DFT results

metathesis reaction TaHCl₄ + BH₃ → TaH₂Cl₃ + BH₂Cl in the gas phase; ωB97X-D3(BJ); entropy of reaction at 298 K and 1 bar 17.0 J/(mol K); ZPE contribution to the enthalpy of reaction 2.6 kJ mol⁻¹
the gas-phase protolysis WO2Cl2 + CH3CH2OH → WO2(CH3CH2O)Cl + HCl; ωB97X-D3(BJ); entropy of reaction at 298 K and 1 bar -15.3 J/(mol K); ZPE contribution to the enthalpy of reaction -10.2 kJ mol⁻¹
vapor-phase protolysis WO₂Cl₂ + (CH₃)₃CNH₂ -> WO₂((CH₃)₃CNH)Cl + HCl; ωB97X-D3(BJ); entropy of reaction at 298 K and 1 bar -25.8 J/(mol K); ZPE contribution to the enthalpy of reaction -11.7 kJ mol⁻¹
gas-phase ligand exchange via proton transfer HfI₄ + (CH₃)₃CNH₂ → Hf((CH₃)₃CNH)I3 + HI; ωB97X-D3(BJ); entropy of reaction at 298 K and 1 bar -2.3 J/(mol K); ZPE contribution to the enthalpy of reaction -16.0 kJ mol⁻¹
gas-phase protolysis of SiH₂(N(CH₃)₂)(OH) with H₂O to SiH(N(CH₃)₂)(OH)₂ + H₂; ωB97X-D3(BJ); entropy of reaction at 298 K and 1 bar -31.6 J/(mol K); ZPE contribution to the enthalpy of reaction -13.4 kJ mol⁻¹
formation of YCl₂ and SiCl₄ from YCl₃ and SiCl₃ via gas-phase abstraction; ωB97X-D3(BJ); entropy of reaction at 298 K and 1 bar -19.4 J/(mol K); ZPE contribution to the enthalpy of reaction 3.1 kJ mol⁻¹
the gas-phase protolysis Sn(CH3O)2Cl2 + CH3OH → Sn(CH3O)3Cl + HCl; ωB97X-D3(BJ); entropy of reaction at 298 K and 1 bar -15.7 J/(mol K); ZPE contribution to the enthalpy of reaction -10.6 kJ mol⁻¹
metathesis reaction MoOCl₃ + Al(C₂H₅)₃ → MoO(C₂H₅)Cl₂ + Al(C₂H₅)₂Cl in the gas phase; ωB97X-D3(BJ); entropy of reaction at 298 K and 1 bar -2.7 J/(mol K); ZPE contribution to the enthalpy of reaction 3.5 kJ mol⁻¹
metathesis reaction TaH(CH₃)₃Cl + BH₃ → TaH₂(CH₃)₃ + BH₂Cl in the gas phase; ωB97X-D3(BJ); entropy of reaction at 298 K and 1 bar 30.8 J/(mol K); ZPE contribution to the enthalpy of reaction -5.3 kJ mol⁻¹
reaction of IrF₆ with CH₃CH₂OH to form Ir(CH₃CH₂O)F₅ and HF in the gas phase; ωB97X-D3(BJ); entropy of reaction at 298 K and 1 bar -4.3 J/(mol K); ZPE contribution to the enthalpy of reaction -8.5 kJ mol⁻¹
reaction of PtF₆ with HCl to form PtClF₅ and HF in the gas phase; ωB97X-D3(BJ); entropy of reaction at 298 K and 1 bar 15.2 J/(mol K); ZPE contribution to the enthalpy of reaction 2.6 kJ mol⁻¹